{"formula": "sapphire (alumina)", "case": "Hf-H pair (Hf_Al–H_i), charge -1, spin 1/2, about C1 symmetry, nucleus: Al with 6 O at 1.83 to 2.00 Å, 2.89 Å from the atom with the most spin", "xc": "DD-PBE0 on HSE06 geometries", "quadrupole coupling constant C_Q(²⁷Al) [MHz]": -4.79, "Voronoi spin population of the atom [electrons]": 0.006}
{"formula": "w-aluminum nitride", "case": "Mg-vacancy pair (MgAl–VN), charge +1, spin 1/2, about Cs symmetry, nucleus: Al with 3 N at 1.83 to 1.85 Å, with the most spin, mean of 2 alike", "xc": "HSE06 hybrid DFT", "quadrupole coupling constant C_Q(²⁷Al) [MHz]": 23.0, "asymmetry parameter of the electric-field-gradient (EFG) tensor": 0.11, "Voronoi spin population of the atom [electrons]": 0.219, "local s-channel spin population (PAW-sphere projection) [electrons]": 0.007, "N_p↑ − N_p↓ in the atom's PAW sphere [electrons]": 0.030, "atomic d spin population ρ_d (PAW sphere) [electrons]": 0.008}